Calculated properties

At the ωB97X-D3(BJ) level, gaseous Al(OSiH2OSiH2OSiH2CH3)(CH3)2 shows an electric dipole moment of 3.79 D. According to PBE0-D3(BJ), gaseous NH2Cl has a molecular dipole moment of 1.95 D, an E(HOMO) of -7.53 eV, a calculated HOMO-LUMO separation of 6.61 eV, a zero-point vibrational correction of 69.8 kJ mol⁻¹, a S⦵(298 K) of 240 J/(mol K) and a harmonic ν̃ of the most intense IR band of 1061 cm⁻¹. According to PBE0-D3(BJ), gaseous Pd(C5Me5)2 (remark: a ground state's spin is unsure) has a molecular dipole moment of 0.00 D, an E(HOMO) of -4.26 eV, a calculated HOMO-LUMO separation of 2.93 eV, a zero-point vibrational correction of 1161.0 kJ mol⁻¹, a S⦵(298 K) of 711 J/(mol K) and a harmonic ν̃ of the most intense IR band of 3025 cm⁻¹. According to ωB97M-V without VV10//ωB97X-D3(BJ), gaseous GaClI (name: chloroiodogallium) has an electric dipole moment of 1.62 D. According to scalar-relativistic r2SCAN, an isolated pair of neutral Ca and Rh atoms (lowest electronic state found, positive if the Rh end is positive) has a dipole moment at a separation of 0.25 Å of 1.01 D, a dipole moment at a separation of 0.3 Å of 0.66 D, a dipole moment at a separation of 0.35 Å of -1.07 D, a dipole moment at a separation of 0.4 Å of -2.15 D, a dipole moment at a separation of 0.45 Å of -4.38 D and a dipole moment at a separation of 0.5 Å of -1.14 D. At the scalar-relativistic r2SCAN level, an isolated pair of neutral P and Cs atoms (lowest electronic state found, positive if the Cs end is positive) shows a dipole moment at a separation of 1.2 Å of 2.15 D, a dipole moment at a separation of 1.3 Å of 2.52 D, a dipole moment at a separation of 1.4 Å of 3.05 D, a dipole moment at a separation of 1.5 Å of 3.61 D, a dipole moment at a separation of 1.6 Å of 4.15 D and a dipole moment at a separation of 1.8 Å of 5.08 D. At the ωB97M-V without VV10//ωB97X-D3(BJ) level, gaseous RuOBr (name: bromooxoruthenium) (remark: a ground state's spin is unsure) shows an electric dipole moment of 2.82 D. According to scalar-relativistic r2SCAN, an isolated neutral Rh–Pd atom pair (lowest electronic state found, positive if the Pd end is positive) has a dipole moment at a separation of 1.4 Å of -0.19 D, a dipole moment at a separation of 1.5 Å of -0.21 D, a dipole moment at a separation of 1.6 Å of -0.28 D, a dipole moment at a separation of 1.8 Å of -0.28 D, a dipole moment at a separation of 2 Å of -0.29 D and a dipole moment at a separation of 2.2 Å of -0.32 D. According to PBE0-D3(BJ), gaseous Sb(NEt2)3 has a molecular dipole moment of 0.22 D, an E(HOMO) of -5.71 eV, a calculated HOMO-LUMO separation of 5.48 eV, a zero-point vibrational correction of 1093.8 kJ mol⁻¹, a S⦵(298 K) of 663 J/(mol K) and a harmonic ν̃ of the most intense IR band of 3119 cm⁻¹. According to ωB97X-D3(BJ), gaseous RhH(chd) (chd: 1,3-cyclohexadiene) has an electric dipole moment of 2.55 D. According to scalar-relativistic r2SCAN, an isolated neutral Mg–Xe atom pair (lowest electronic state found, positive if the Xe end is positive) has a dipole moment at a separation of 0.2 Å of 4.61 D, a dipole moment at a separation of 0.25 Å of 2.92 D, a dipole moment at a separation of 0.3 Å of 0.17 D, a dipole moment at a separation of 0.35 Å of -0.56 D, a dipole moment at a separation of 0.4 Å of -2.34 D and a dipole moment at a separation of 0.45 Å of -1.37 D. According to ωB97M-V without VV10//ωB97X-D3(BJ), gaseous Sn(iPr) (name: isopropyltin) has an electric dipole moment of 0.62 D.